We ran r2SCAN ΔSCF on r2SCAN+rVV10 geometries on an O atom (in C13H17HfO4; bonded to C and O; one of 2 alike) of the adsorbed product of the step O-Hf(MeCp)2(OMe)* + O3 → O-Hf(MeCp)(OMe)(MeCpO3)* (earlier: Hf(MeCp)2Me(OMe) binds at O-H and loses Me as CH4) on α-cristobalite SiO2(101) with 4.9 single silanols per nm² (coverage 0.61 per nm²) (remark: not checked against measurements; the product may have lower forms) and found that its initial-state O 1s CLS vs O bonded to O in O₃(g) is -0.89 eV.